trigonal Lu2HfN3 in P-3m1 by PET-OMat-S (machine-learned potential) → Hill shear modulus 155.5 GPa, Hill-averaged Young's modulus 374.0 GPa, C11 411.5 GPa, C12 105.8 GPa, C13 110.5 GPa, C33 411.3 GPa
hexagonal Ti6PtTe2 in P-62m by PET-OMat-S (machine-learned potential) → Hill shear modulus 45.74 GPa, Hill-averaged Young's modulus 121.6 GPa, C11 187.6 GPa, C12 96.36 GPa, C13 90.66 GPa, C33 147.1 GPa
CaMgTi2O6 in R3 by GGA-PBEsol → Hill shear modulus 74.58 GPa, Hill-averaged Young's modulus 192.8 GPa, highest Γ-point phonon frequency of the simulation cell 732.0 cm⁻¹, enthalpy of mixing ΔH_mix from the R-3 end members MgTiO3 and CaTiO3 6.236 meV per atom, isotropic Poisson ratio (VRH) 0.293, longitudinal sound speed in the polycrystalline material 8.113 km s⁻¹
tetragonal Sc4AuCu3 in P4/mmm by PET-MAD-S 1.6 (machine-learned potential) → Hill shear modulus 40.35 GPa, Hill-averaged Young's modulus 104.7 GPa, C11 141.4 GPa, C12 48.50 GPa, C13 66.76 GPa, C33 130.6 GPa
NaGeP in P63mc by PET-OMat-S (machine-learned potential) → Hill shear modulus 23.96 GPa, Hill-averaged Young's modulus 59.28 GPa, C11 93.48 GPa, C12 17.53 GPa, C13 17.49 GPa, C33 55.62 GPa
BaCaAuAg in F-43m by PET-OMat-S (machine-learned potential) → Hill shear modulus 7.33 GPa, Hill-averaged Young's modulus 20.50 GPa, C11 52.15 GPa, C12 24.19 GPa, C44 4.61 GPa, isotropic Poisson ratio (VRH) 0.398
rhombohedral Cs3Sc2AlSb3H3 in R3 by PET-MAD-S 1.6+D3(BJ) (machine-learned potential) → Hill shear modulus 14.29 GPa, Hill-averaged Young's modulus 35.99 GPa, C11 57.67 GPa, C12 27.34 GPa, C13 10.53 GPa, C33 30.41 GPa
VNi in P4/mmm by PET-OMat-S (machine-learned potential) → Hill shear modulus 86.93 GPa, Hill-averaged Young's modulus 226.8 GPa, C11 357.9 GPa, C12 95.64 GPa, C13 123.5 GPa, C33 339.7 GPa
rhombohedral In2Ga2Al3N7 in R3m by PET-OMat-S (machine-learned potential) → Hill shear modulus 90.91 GPa, Hill-averaged Young's modulus 228.6 GPa, C11 290.7 GPa, C12 90.18 GPa, C13 73.49 GPa, C33 361.1 GPa
HfTi2O in Cmmm by MACE-MPA-0 (machine-learned potential) → Hill shear modulus 82.57 GPa, Hill-averaged Young's modulus 214.0 GPa, isotropic Poisson ratio (VRH) 0.296, longitudinal sound speed in the polycrystalline material 5.879 km s⁻¹, isotropic aggregate V_S 3.167 km s⁻¹, θ_D from the mean sound velocity 430.3 K
tetragonal ordered FeAl0.25Ga0.75Ge in I4mm by SevenNet-l3i5 (machine-learned potential) → Hill shear modulus 35.82 GPa, Hill-averaged Young's modulus 96.74 GPa, highest Γ-point phonon frequency of the simulation cell 265.2 cm⁻¹, enthalpy of mixing ΔH_mix from the P4/nmm end members FeAlGe and FeGaGe -0.602 meV per atom, isotropic Poisson ratio (VRH) 0.350, longitudinal sound speed in the polycrystalline material 4.689 km s⁻¹
hexagonal La2Ni2SiAs in P-6m2 by SevenNet-l3i5 (machine-learned potential) → Hill shear modulus 28.73 GPa, Hill-averaged Young's modulus 78.55 GPa, C11 143.7 GPa, C12 97.75 GPa, C13 76.21 GPa, C33 115.2 GPa
cubic HfRuCoGa in F-43m by HSEsol → Hill shear modulus 126.2 GPa, Hill-averaged Young's modulus 318.5 GPa, C11 382.2 GPa, C12 142.8 GPa, C44 130.8 GPa, isotropic Poisson ratio (VRH) 0.262
tetragonal Gd3RhZn2 in P4/mmm by PET-OMat-S (machine-learned potential) → Hill shear modulus 19.56 GPa, Hill-averaged Young's modulus 53.03 GPa, C11 87.74 GPa, C12 53.05 GPa, C13 49.72 GPa, C33 74.55 GPa
Ti2Cr3Mo in R-3m by MACE-MPA-0 (machine-learned potential) → Hill shear modulus 52.54 GPa, Hill-averaged Young's modulus 143.8 GPa, highest Γ-point phonon frequency of the simulation cell 316.1 cm⁻¹, enthalpy of mixing ΔH_mix from the Fd-3m end members TiCr2 and TiMo2 41.93 meV per atom, isotropic Poisson ratio (VRH) 0.368, longitudinal sound speed in the polycrystalline material 6.135 km s⁻¹
tetragonal RbAgSe in P4/nmm by PET-MAD-S 1.6 (machine-learned potential) → Hill shear modulus 12.95 GPa, Hill-averaged Young's modulus 33.57 GPa, C11 49.50 GPa, C12 11.86 GPa, C13 20.83 GPa, C33 40.48 GPa
orthorhombic Sc4OSe3 in Cmmm by MACE-MPA-0 (machine-learned potential) → Hill shear modulus 47.51 GPa, Hill-averaged Young's modulus 118.9 GPa, isotropic Poisson ratio (VRH) 0.251, longitudinal sound speed in the polycrystalline material 5.402 km s⁻¹, isotropic aggregate V_S 3.114 km s⁻¹, θ_D from the mean sound velocity 390.4 K
hexagonal SrAg3Si2 in P6/mmm by SevenNet-0 (machine-learned potential) → Hill shear modulus 16.99 GPa, Hill-averaged Young's modulus 47.48 GPa, C11 92.49 GPa, C12 55.41 GPa, C13 70.01 GPa, C33 145.1 GPa
monoclinic ordered AgInZrTe2.5Se0.5 in Pm by GGA-PBEsol → Hill shear modulus 18.27 GPa, Hill-averaged Young's modulus 45.99 GPa, highest Γ-point phonon frequency of the simulation cell 209.0 cm⁻¹, enthalpy of mixing ΔH_mix from the P21/m end members AgInZrTe3 and AgInZrSe3 4.798 meV per atom, isotropic Poisson ratio (VRH) 0.258, longitudinal sound speed in the polycrystalline material 2.872 km s⁻¹
MgGe2 in R-3m by PET-OMAD-S (machine-learned potential) → Hill shear modulus 28.80 GPa, Hill-averaged Young's modulus 73.54 GPa, C11 99.37 GPa, C12 30.15 GPa, C13 38.62 GPa, C33 81.08 GPa
hexagonal NaCdAs in P-6m2 by PET-MAD-S 1.6 (machine-learned potential) → Hill shear modulus 7.80 GPa, Hill-averaged Young's modulus 21.77 GPa, C11 94.04 GPa, C12 61.78 GPa, C13 6.14 GPa, C33 37.96 GPa
tetragonal CaPbCl4 in P4/mmm by SevenNet-0 (machine-learned potential) → Hill shear modulus 9.90 GPa, Hill-averaged Young's modulus 27.19 GPa, C11 48.50 GPa, C12 38.95 GPa, C13 18.61 GPa, C33 72.08 GPa
Li2LaBiS4 in P2/m by PET-MAD-S 1.6+D3(BJ) (machine-learned potential) → Hill shear modulus 25.43 GPa, Hill-averaged Young's modulus 65.10 GPa, highest Γ-point phonon frequency of the simulation cell 281.3 cm⁻¹, isotropic Poisson ratio (VRH) 0.280, longitudinal sound speed in the polycrystalline material 4.211 km s⁻¹, isotropic aggregate V_S 2.328 km s⁻¹
MnCo2AuN in P4/mmm by PET-OMat-S (machine-learned potential) → Hill shear modulus 80.93 GPa, Hill-averaged Young's modulus 209.6 GPa, C11 307.7 GPa, C12 148.3 GPa, C13 99.76 GPa, C33 243.1 GPa
rhombohedral Ca2NiPt3 in R-3m by PET-OMat-S (machine-learned potential) → Hill shear modulus 55.37 GPa, Hill-averaged Young's modulus 144.0 GPa, C11 216.3 GPa, C12 88.06 GPa, C13 70.27 GPa, C33 196.8 GPa
monoclinic Rb2CuAgZn2Se4 in C2/m by GGA-PBEsol → Hill shear modulus 8.08 GPa, Hill-averaged Young's modulus 21.62 GPa, highest Γ-point phonon frequency of the simulation cell 314.0 cm⁻¹, isotropic Poisson ratio (VRH) 0.337, longitudinal sound speed in the polycrystalline material 2.549 km s⁻¹, isotropic aggregate V_S 1.264 km s⁻¹
triclinic CdInGaTe2S2 in P1 by PET-MAD-S 1.6 (machine-learned potential) → Hill shear modulus 18.03 GPa, Hill-averaged Young's modulus 45.86 GPa, isotropic Poisson ratio (VRH) 0.272, longitudinal sound speed in the polycrystalline material 3.385 km s⁻¹, isotropic aggregate V_S 1.895 km s⁻¹, θ_D from the mean sound velocity 204.1 K
tetragonal BaLa2YRu in P4/mmm by MACE-MPA-0 (machine-learned potential) → Hill shear modulus 17.36 GPa, Hill-averaged Young's modulus 45.93 GPa, C11 70.59 GPa, C12 29.30 GPa, C13 27.78 GPa, C33 77.21 GPa
orthorhombic Ba3GeO in Imma by GGA-PBEsol → Hill shear modulus 18.14 GPa, Hill-averaged Young's modulus 47.51 GPa, isotropic Poisson ratio (VRH) 0.309, longitudinal sound speed in the polycrystalline material 3.428 km s⁻¹, isotropic aggregate V_S 1.801 km s⁻¹, θ_D from the mean sound velocity 193.6 K
triclinic GaPOS3 in P1 by SevenNet-0 (machine-learned potential) → Hill shear modulus 13.01 GPa, Hill-averaged Young's modulus 32.62 GPa, isotropic Poisson ratio (VRH) 0.253, longitudinal sound speed in the polycrystalline material 3.804 km s⁻¹, isotropic aggregate V_S 2.186 km s⁻¹, θ_D from the mean sound velocity 259.4 K
orthorhombic Mg4Sc4CoNi in Cmmm by MACE-MPA-0 (machine-learned potential) → Hill shear modulus 28.85 GPa, Hill-averaged Young's modulus 73.68 GPa, highest Γ-point phonon frequency of the simulation cell 238.8 cm⁻¹, enthalpy of mixing ΔH_mix from the I4/mmm end members Mg2Sc2Co and Mg2Sc2Ni 3.351 meV per atom, isotropic Poisson ratio (VRH) 0.277, longitudinal sound speed in the polycrystalline material 5.385 km s⁻¹
monoclinic ordered WSi0.5Ge0.5 in P2/m by PET-OMAD-S (machine-learned potential) → Hill shear modulus 68.40 GPa, Hill-averaged Young's modulus 184.0 GPa, isotropic Poisson ratio (VRH) 0.345, longitudinal sound speed in the polycrystalline material 4.703 km s⁻¹, isotropic aggregate V_S 2.288 km s⁻¹, θ_D from the mean sound velocity 311.1 K